r2SCAN run on In-Zn-O in the amorphous phase (In:Zn at. ratio 1:5), Zn atom (bonded to 4 O; 2.82 Å from the defect) at an O vacancy with one H 2.3 Å away (charge -1; as H on metal; the missing O was bonded to 1 In and 4 Zn; the metals nearest to the vacant site are Zn at 1.5 Å, Zn at 1.7 Å, Zn at 2.0 Å, Zn at 2.4 Å and In at 2.4 Å) (remark: not checked against measurements; a learned potential made the glass; it may ionize in a larger cell; metals trap two of the electrons, and in HSE06 such forms are almost never as stable as charge +1; without the cell's charged background, about 0.2 eV higher per unit of positive charge; with the core hole its sign may differ) finished: initial-state zinc 1s core-electron binding energy minus its mean value in the film without defects = -0.12 eV, initial-state Zn 1s core-level binding energy shift relative to the same atom in the defect-free structure = -0.14 eV
PBE0-D3(BJ) on r2SCAN+rVV10 geometries run on amorphous SrTiO3, reaction Sr-O + H2 → Sr-H + H-O of one molecule with one Sr-O bond, mean over 3 typical bonds (remark: barely checked against measurements; a learned potential made the glass; probably about 0.2 eV too low, to judge by coupled cluster on molecules; the search is unsure in glasses with a metal; reducing the cations instead may be far more favourable; many such bonds gave no path; at some sites the attacked bond doesn't fully break) finished: reaction barrier measured from the free molecule and the empty glass = 1.53 eV
LC-ωPBE-D3(BJ)/SMD//B3LYP-D4 run on water-induced splitting of the Si–N linkage of Si(OH)3-NHSi(NH2)3 (a molecular model of silicon nitride) in aqueous media, associative pathway in pure water, 3 extra explicit H2O (remark: this method missed its lab check) finished: Gibbs free energy change from the separated reactants to the product complex at 25 °C = -19.9 kJ mol⁻¹
r2SCAN with a full core hole run on In-Zn-O in the amorphous phase (In:Zn at. ratio 5:1), O atom (neighbours Zn at 1.97 Å (which has 4 O), In at 2.12 Å (6 O), In at 2.21 Å (6 O), In at 2.29 Å (3 O); 3.16 Å from the defect) at an O vacancy (charge 0; the missing O was bonded to 3 In; nearest metals In at 1.6 Å, In at 1.9 Å, In at 2.1 Å, In at 3.6 Å and In at 3.6 Å), spectral broadening 1 eV, measured ZnO peak used as the energy calibration standard (remark: such values missed their lab check; a learned potential made the glass) finished: photon energy at which the O K-edge absorption cross section first reaches 0.25 Mb = 531.84 eV, center of gravity of the O K-edge absorption from 528 to 548 eV = 537.91 eV, photon energy at the only peak of the oxygen K-edge X-ray absorption spectrum = 534.8 eV
HSE06 on r2SCAN geometries run on amorphous In2O3 (a-In2O3), In atom (bonded to 5 O; 2.87 Å from the defect) at interstitial H (charge +1; as a hydroxyl; nearest metals In at 2.6 Å, In at 2.7 Å, In at 2.8 Å, In at 2.9 Å and In at 2.9 Å) (remark: such values missed their lab check, which had only other elements; a learned potential made the glass) finished: quadrupole coupling constant C_Q of ¹¹⁵In = 361 MHz
r2SCAN on r2SCAN+rVV10 geometries run on vacuum-separated ZrO2 (001) slab containing 6 cation planes and constructed from the non-centrosymmetric orthorhombic structure (space group Pca2_1), polarization along the c axis, (1×2) surface cell, 1 O²⁻ added to the positive side and 1 removed from the negative side per 53 Å² (remark: not checked against measurements; it may have no barrier to the lower form; only metastable) finished: surface energy γ (mean of both faces) = 1.85 J/m2, relative energy with the bulk monoclinic (P21/c) phase set to zero = 563.1 meV per cation, vacuum level difference between the polar faces (positive minus negative) = -0.55 eV
HISS run on ordered Hf0.5Zr0.5O2 (Pc, No. 7), zirconium–oxygen divacancy, 1Hf+2Zr-coordinated O site (mean 2.11 Å), net spin polarization 1 μB in the +1 charge state and 0 μB in the 0 charge state, +1 state taken in its metastable configuration (remark: such values missed their lab check) finished: E_em for electron capture at q = +1 (vertical, if radiative) = 3.46 eV, vertical defect-to-conduction-band transition energy, initial charge 0 = 6.44 eV
r2SCAN molecular dynamics run on Si2N2O, recoiling O atom, sinoite structure, axes c < b < a, bonded to 2 Si, 200-atom cell at 0 K, kicked about 3° off [001], 79° from pointing at a bonded neighbour, on a line that passes 0.2 Å from the O atom 4.8 Å ahead, one trajectory after a recoil of 17.2 eV (remark: may be off, as a trajectory didn't conserve energy well) finished: potential energy relative to the perfect crystal at 314.87 fs = 11.25 eV
HSE06 on r2SCAN geometries run on SiGe (F-43m) at a substitutional Cd doping level of 7.3×10²⁰ cm⁻³ (Ge-site dopant fraction x = 3.12%), ordered-alloy model without spin-orbit coupling, periodic arrangement of neutral dopant atoms, undoped bulk r2SCAN cell dimensions (remark: not checked against measurements; unreliable, as the coarse k-mesh may polarize the carriers falsely; its carriers are neither clearly free nor bound) finished: total magnetic moment per dopant = 2 Bohr magnetons, spin magnetic moment at the Cd site = 0.17 Bohr magnetons, magnetic moment on the neighbours of Cd = 0.35 Bohr magnetons
ωB97X-D3(BJ) run on the gas-phase ligand exchange SnCl2 + SiH2Cl2 → SnHCl + SiHCl3 finished: ΔS of reaction at 1 bar and 298 K = -3.9 J/(mol K), ZPE contribution to the enthalpy of reaction = -5.4 kJ mol⁻¹
DD-r2SCAN run on monoclinic Ga2O3, complex formed by a vacancy on the oxygen sublattice and a zinc-on-gallium substitution, lowest-energy structure taken separately for each charge (remark: not checked against measurements) finished: lowest of the three principal elastic dipole components, charge +1, Fermi level pinned to the VBM (positive = lattice dilation) = 1.9 eV, P_2 (principal elastic dipole components ordered P_1 ≤ P_2 ≤ P_3, positive = expansive), q = +1, E_F = E_VBM = 7.4 eV, highest principal component of the elastic dipole tensor, P_max (charge state +1, Fermi level at the valence band maximum, positive for expansion of the host) = 7.8 eV
PBEsol on HSE06 geometries run on hexagonal La2O3 (P-3m1, No. 164), complex formed by an yttrium-on-lanthanum substitution and a strontium-on-lanthanum substitution, 0 charge state, S = 1/2, symmetry close to C1 (remark: a lower, rearranged state exists) finished: total net spin on lanthanum atoms = 0.01 electrons, total net spin on oxygen atoms = 1.01 electrons, total net spin on strontium atoms = 0.00 electrons, total net spin on yttrium atoms = -0.01 electrons
r2SCAN-D4//ωB97X-D3(BJ) run on the gas-phase ligand exchange Mo(N(CH3)2)4 + Si2H6 → MoH(N(CH3)2)3 + CH3N(CH3)SiH2SiH3 (remark: not checked against measurements) finished: ΔH_rxn at 298 K = 35.0 kJ mol⁻¹
r2SCAN+rVV10 run on α-cristobalite SiO2(101) with 4.9 single silanols per nm², gain peak (mostly the Si-O stretch of O bonded to Hf and Si) in the infrared difference spectrum (after less before, reacting groups only, field normal to the surface, 20 cm-1 line width) of the step O-Hf(C5H5)(NMe2)(OH)* + H2O → O-Hf(C5H5)(OH)2* + HNMe2 (earlier: HfCp(NMe2)3 binds at O-H and loses NMe2 as HNMe2, then H2O replaces the grafted group's NMe2 with OH, releasing HNMe2), 1.6 nm² cell (remark: not checked against measurements; the product may have lower forms) finished: per-cell gain in infrared absorption intensity, given as that of one equally tall line = 270 km/mol
r2SCAN run on Mn substituting for Si at the coincidence interface of tetragonal WSi2(110) with Si-terminated 3C-SiC(111), area per solute 0.71 nm², supercell with 4:9 surface cells, rotation angle 0.2°, in-plane strains in SiC of -1.7% and -2.5% (remark: not checked against measurements; an idealized interface, with no sites tried inside the SiC; may not be fully relaxed; includes a transfer of charge that parted faces wouldn't have) finished: energy change on moving a substitutional solute atom from bulk WSi2 to the SiC fracture surface = 0.00 eV
RPBE on rescaled r2SCAN geometries run on Rh (Fm-3m, No. 225), freestanding (100) thin film (t = 1.14 nm), slab of 6 atomic layers, ordered Cl adlayer (6.9 atoms/nm²) on the top surface, 300 K, transport along [011] (remark: not checked against measurements; functionals differ widely on its moments) finished: Sharvin conductance per unit width = 19.5 G₀/nm, ballistic conductance per unit area = 1.31 ×10¹⁵ S/m², area-normalized ballistic conductance relative to bulk = 0.579, σ/σ_bulk (same constant τ) = 0.380, ballistic conductance ratio G/G_clean (same crystallographic direction) = 0.727